DFT (LDA) gives a (001) film of Pt6Ni2Al (~8 Å thick, indexed on the ordered crystal's axes, outermost Pt replaced by Pd) a DOS near EF (about ±0.2 eV) of 1.366 states/eV per atom and a largest on-site spin moment of 0.000 μB. DFT (r2SCAN) gives the (010) surface of Sr2Cu (space group Pnma) (6.4 Å film) (remark: doubtful) a DOS near EF (about ±0.2 eV) of 0.747 states/eV per atom. vdW-DF-C09 predicts that Ca2IrRhO6 (space group C2/m) has a DOS near EF (about ±0.4 eV) of 0.555 states/eV per atom and a largest on-site spin moment of 0.002 μB. PET-OMat-S+D3(BJ) (machine-learned potential) predicts that Bi2Sb2S2TeSe3 (space group #8) has a GH of 16.97 GPa, a Young's modulus (Voigt–Reuss–Hill average) of 43.43 GPa, a highest Gamma-point phonon wavenumber of the calculated cell of 237.1 1/cm, an enthalpy of mixing ΔH_mix from the Cm end members BiSbSTe2 and BiSbSSe2 of 18.20 meV per atom and an isotropic Poisson ratio (VRH) of 0.280. DFT-PBEsol predicts that ScCo4Sn2Ge4 (space group #121) has a softest optical mode frequency at q = 0 (negative if unstable) of 66.25 1/cm. DFT (r2SCAN) gives the (110) surface of CdSn4Te5 (space group I4) (13.9 Å film) an ionisation energy of 4.42 eV. hybrid DFT (HSE06) gives V_P[0] in In2Al2N3P (space group #6) (32-atom cell, chemical potentials of the pure elements) (remark: doubtful: it includes the strain energy of another functional's geometry) an E_f of -0.65 eV. HSE12s gives P_S (next to 6 Y) in SrY2S3 (space group #164) (site fraction 1/12) a DOS near EF (about ±0.4 eV) of 0.249 states/eV per atom.